{"compound": "TiN(100) with Ta in place of one N atom 4.3 Å below the surface", "system": "Ta moves off-site on relaxation", "method": "rev-vdW-DF2", "z(Ta) − z(top atoms of clean surface) [angstrom]": -4.69, "Ta off-centering distance [angstrom]": 0.97, "nearest Ta–N separation [angstrom]": 2.19, "nearest Ta–Ti separation [angstrom]": 2.26, "Bader charge of the tantalum atom [e]": 0.05, "maximum host-atom displacement [angstrom]": 0.61}